First-principles data

Calculations on amorphous Al2O3-La2O3-Y2O3 (molar ratio 64:18:18) with r2SCAN+rVV10 (remark: a learned potential made the glass; this method failed its lab check; its conductivities tend to be low) yield a thermal conductivity at 600 K from Allen-Feldman theory of 1.10 W/m·K.
With r2SCAN, we obtain for amorphous Se49Ga26Ge25 (remark: a learned potential made the glass) a DC dielectric constant of 15.495.
With r2SCAN+rVV10, we obtain for amorphous Si0.46B0.33H0.21 (2.183 g/cm3) (remark: a learned potential made the glass) a pressure of 2.4 GPa.
Calculations on amorphous Si80Sc20 oxynitride with 30% N with a learned potential yield a mass density (ρ) of 2.782 g/cm³, a number density n of 78.092 atoms/nm³ and a coordination number averaged over all cations of 4.278.
With r2SCAN+rVV10, we obtain for amorphous Al0.83Hf0.17ON0.39 (remark: a learned potential made the glass) a mass density (ρ) of 4.62 g/cm³.
Calculations on an interstitial Cl atom (Cl_{i}) in amorphous O66.67Zr33.33 (mean across sites) with HSE06 (remark: this method missed its lab check; a learned potential made the glass; only 3 of 6 sites gave a value) yield a vertical trap level above the valence band edge for q = +1 → 0 of 4.85 eV and an Ec − E_vert(+1→0) of 0.35 eV.
Calculations on amorphous Te64Ge24Ga12 with r2SCAN with HSE06's shift (remark: a learned potential made the glass; this method failed a lab check: Tauc gap, between like materials) yield a calculated optical band gap (Tauc) of 0.605 eV.
With r2SCAN+rVV10, we obtain for amorphous SiO2-GeO2-Al2O3 (molar ratio 55.9:36.6:7.5) (remark: a learned potential made the glass) a mass density (ρ) of 2.886 g/cm³, a Young's modulus of 64.523 GPa, an average number of nearest neighbors per cation of 4.024, a mean nearest-neighbour bond distance of 1.681 Å and a ΔE_form of -2.537 eV/atom.